| formula | case | theory | remark | result |
|---|---|---|---|---|
| amorphous oxide with a metal composition of In:Ga:Zn = 3:2:1 | In atom (neighbours O at 2.14, 2.14, 2.15, 2.18 and 2.22 Å; nearest metal Ga at 3.03 Å; 2.02 Å from the defect) at an O vacancy (charge +2; the missing O was bonded to 3 In; nearest metals In at 2.0 Å, In at 2.3 Å, In at 2.4 Å, Ga at 3.1 Å and Ga at 3.4 Å) | HSE06 on r2SCAN geometries | such values missed their lab check, which had only other elements; a learned potential made the glass | QCC C_Q for In-115 242 MHz; η (EFG) 0.51 |
| amorphous oxide with a metal composition of In:Ga:Zn = 4:1:1 | In atom (bonded to 5 O; to 6 O without the defect; 2.79 Å from the defect) at an O vacancy (charge 0; the missing O was bonded to 3 In; nearest metals In at 1.5 Å, In at 2.3 Å, In at 2.8 Å, In at 3.8 Å and In at 3.9 Å) | r2SCAN | such values missed their lab check, which had only other elements; a learned potential made the glass; includes a lasting rearrangement of the glass | QCC C_Q for In-115 252 MHz; η (EFG) 0.14 |
| amorphous oxide with a metal composition of In:Ga:Zn = 10:1:1 | In atom (bonded to 6 O; 3.98 Å from the defect) at an O vacancy holding two H (charge +2; as one H on metal and a hydroxyl; the missing O was bonded to 2 In and 1 Ga; nearest metals Ga at 1.8 Å, In at 2.0 Å, In at 2.3 Å, In at 3.2 Å and In at 3.5 Å) | HSE06 on r2SCAN geometries | such values missed their lab check, which had only other elements; a learned potential made the glass | QCC C_Q for In-115 -241 MHz |
| amorphous indium gallium oxide with an atomic In:Ga ratio of 2:1 | In atom (bonded to 6 O; 3.43 Å from the defect) at an O vacancy (charge +2; the missing O was bonded to 3 In; nearest metals In at 2.2 Å, In at 2.3 Å, In at 2.5 Å, In at 3.4 Å and In at 3.4 Å) | HSE06 on r2SCAN geometries | such values missed their lab check, which had only other elements; a learned potential made the glass | QCC C_Q for In-115 -246 MHz |
| amorphous oxide with a metal composition of In:Ga:Zn = 3:1:1 | In atom (bonded to 6 O; 3.94 Å from the defect) at interstitial H (charge -1; as H on metal; nearest metals Zn at 1.6 Å, In at 2.3 Å, In at 2.6 Å, Zn at 3.7 Å and Ga at 3.7 Å) | r2SCAN | such values missed their lab check, which had only other elements; a learned potential made the glass; usually not the lowest form at this charge; includes a lasting rearrangement of the glass | QCC C_Q for In-115 -112 MHz; η (EFG) 0.61 |
| amorphous oxide with a metal composition of In:Ga:Zn = 3:1:2 | In atom (bonded to 6 O; 3.81 Å from the defect) at interstitial H (charge +1; as a hydroxyl; nearest metals In at 2.5 Å, Ga at 2.5 Å, In at 2.6 Å, In at 2.7 Å and Zn at 2.8 Å) | HSE06 on r2SCAN geometries | such values missed their lab check, which had only other elements; a learned potential made the glass | QCC C_Q for In-115 290 MHz |
| amorphous In-Zn oxide (In:Zn = 1:5) | In atom (bonded to 4 O; 3.31 Å from the defect) at an O vacancy (charge +2; the missing O was bonded to 2 In and 2 Zn; nearest metals In at 2.2 Å, Zn at 2.2 Å, In at 2.4 Å, Zn at 2.5 Å and Zn at 3.2 Å) | LAK on r2SCAN geometries | such values missed their lab check, which had only other elements; a learned potential made the glass; the structure isn't a minimum in HSE06; the sign means little, as η is near 1 | QCC C_Q for In-115 172 MHz |
| amorphous form of In2O3 | In atom (bonded to 5 O at 2.04 to 2.16 Å), quenched, defect-free, sample ID 5 | r2SCAN | such values missed their lab check, which had only other elements; a learned potential made the glass | QCC C_Q for In-115 101 MHz; η (EFG) 0.25 |
| amorphous In-Ga oxide (In:Ga = 1:1) | In atom (bonded to 5 O; 3.52 Å from the defect) at an O vacancy holding one H (charge -1; as H on metal; the missing O was bonded to 4 In; nearest metals In at 2.0 Å, In at 2.1 Å, In at 2.3 Å, In at 2.4 Å and In at 3.8 Å) | LAK on r2SCAN geometries | such values missed their lab check, which had only other elements; a learned potential made the glass; it may ionize in a larger cell; metals trap two of the electrons, and in HSE06 such forms are almost never as stable as charge +1 | QCC C_Q for In-115 158 MHz |
| amorphous indium gallium oxide with an atomic In:Ga ratio of 1:5 | In atom (bonded to 6 O at 2.07 to 2.44 Å), quenched, defect-free, sample ID 5 | r2SCAN | such values missed their lab check, which had only other elements; a learned potential made the glass | QCC C_Q for In-115 339 MHz; η (EFG) 0.88 |
| amorphous oxide with a metal composition of In:Ga:Zn = 1:1:2 | In atom (bonded to 6 O; 3.93 Å from the defect) at an O vacancy (charge 0; the missing O was bonded to 1 Ga and 2 Zn; nearest metals Zn at 1.6 Å, Ga at 1.6 Å, Zn at 2.1 Å, Zn at 3.3 Å and Ga at 3.3 Å) | LAK on r2SCAN geometries | such values missed their lab check, which had only other elements; a learned potential made the glass; includes a lasting rearrangement of the glass; the sign means little, as η is near 1 | QCC C_Q for In-115 141 MHz |
| amorphous In-Ga-Zn oxide (In:Ga:Zn = 2:1:2) | In atom (bonded to 6 O; 3.73 Å from the defect) at an O vacancy holding one H (charge -1; as H on metal; the missing O was bonded to 1 In, 1 Ga and 1 Zn; nearest metals Ga at 1.5 Å, Zn at 1.9 Å, In at 2.0 Å, Zn at 3.4 Å and Zn at 3.7 Å) | HSE06 on r2SCAN geometries | such values missed their lab check, which had only other elements; a learned potential made the glass; it may ionize in a larger cell; metals trap two of the electrons, and in HSE06 such forms are almost never as stable as charge +1 | QCC C_Q for In-115 188 MHz |